{"compound": "ordered BaPdSb0.5As0.5", "space_group": "P-6m2, #187", "method": "r2SCAN+rVV10", "theoretical E_gap with SO coupling [eV]": 0.00}